With DFT (r2SCAN), we obtain for a regular Ga atom (as a self-trapping site) near the interface of amorphous SiO2 on amorphous InGaZnO4 (model 2) (within a-InGaZnO4, 4.2 Å beyond interface 1, first shell of 4 O) (remark: one site in one model; shallow levels aren't counted) a stable charge state across the a-InGaZnO4 band gap of 0.00 e.
Calculations on an O vacancy with 2 Y in place of 2 Hf beside it near the interface of amorphous HfO2 on amorphous InGaZnO4 (0.0 Å into the amorphous HfO2 from interface 1) with TASK (remark: one site in one model; shallow levels aren't counted; a nearby site is lower; a lower state of another sort isn't counted; includes a wider rearrangement of the stack) yield a stable charge state across the a-InGaZnO4 band gap of 0.00 e.
With DFT (r2SCAN), we obtain for oxygen vacancy with 2 incorporated fluorine atoms near the interface of amorphous Al2O3 on amorphous InGaZnO4 (0.6 Å deep in a-Al2O3, measured from interface 1) (remark: one site in one model; shallow levels aren't counted; includes a wider rearrangement of the stack) a stable charge state across the a-InGaZnO4 band gap of 0.00 e.